First-principles data

| crystal | symmetry | system | functional | remark | calculated band-gap energy [eV] |
|---|---|---|---|---|---|
| AgK2Sb3O9 | Pn-3, No. 201 | - | DFT-r2SCAN | - | 1.8 |
| Ba4Nb0.75Ta1.25O9 | P63/m | random alloy | DFT-HSE06 | - | 5.4 |
| Cu2Zn0.25Mg0.75SiSe4 | Pmn2_1, No. 31 | configurationally random alloy | DFT-HSE06 | - | 2.0 |
| Sb0.255In0.745P | F-43m, No. 216 | configurationally random alloy | DFT-HSE06 | The cell didn't keep the structure that is given, since its atoms moved up to 1.5 Å from their sites, so its values are those of a distorted form | 0.9 |